First-principles data

crystal, symmetry, system, theory, remark, energy of substitution [eV]
Sb2S3, P-1, "Se substituting for S (site 1 of 6), 1 in 24", r2SCAN+rVV10, -, 0.24
AgAu2Pd5, "Pbam, no. 55", "point defect Cu_Ag, 1 out of 4", PET-OMat-S (machine-learned potential), -, -0.03
AsLa2Se, "I4_1/amd, no. 141", "point defect Sb_As, 1 out of 8", PET-MAD-S 1.6 (machine-learned potential), -, 0.91
Sc3FeSi3, C2/m, "Hf substituting for Sc (10-fold site), 1 in 18", OFR2, doubtful: it includes the strain energy of another functional's geometry, -0.05